Simulation summary

When In4Ga3AlP8 (P-4m2) is calculated with HSE06, the photon energy at which the absorption coefficient reaches 10 μm⁻¹ is 2.986 eV, the R(589 nm) is 28.31 %, the n at 589 nm is 3.274 and the 193 nm extinction coefficient is 2.786. When α-strontium monoaluminate is calculated with revM11, the photon energy at which the absorption coefficient reaches 10 μm⁻¹ is 12.37 eV, the R(589 nm) is 3.542 %, the n at 589 nm is 1.464, the 589 nm extinction coefficient is 0.000, the n at 193 nm is 1.511 and the 193 nm extinction coefficient is 0.000. Experimentally, it has a refractive index of 1.663 (at 589 nm, greatest principal value). We ran HSE06 on manganese(II) selenide (P-3m1) ((0001) plane strained biaxially by +2%, remaining dimensions unchanged) and found that its photon energy at which the absorption coefficient reaches 10 μm⁻¹ is 3.282 eV, its R(589 nm) is 19.28 %, its n at 589 nm is 2.566, its 589 nm extinction coefficient is 0.000, its n at 193 nm is 2.145 and its 193 nm extinction coefficient is 1.200. Experiment gives unstrained MnSe (Fm-3m) a refractive index of 2.83 (long-wavelength limit, n infinity). When SiO2 (P6322) (-1.6% uniaxial strain along [11-20]) is calculated with HSE06, the photon energy at which the absorption coefficient reaches 10 μm⁻¹ is 9.686 eV, the R(589 nm) is 2.868 %, the n at 589 nm is 1.408, the 589 nm extinction coefficient is 0.000, the n at 193 nm is 1.482 and the 193 nm extinction coefficient is 0.000. In the lab, unstrained SiO2 (quartz, P3121) shows a refractive index of 1.54 (at 633 nm).